At the DFT (r2SCAN) level, La8CO4N3 (R-3m) shows a free-carrier plasma energy without interband screening of 4.56 eV, a lowest volume plasmon energy Ep of 12.02 eV, an opaque-surface solar absorptance α_sol of 57 %, a luminous transmittance of a 10 nm thick film of 82 %, a hyperbolic bandwidth of 0.00 eV and a mean imaginary dielectric constant ε₂ due to interband transitions at wavelengths of 800 to 2500 nm of 0.67.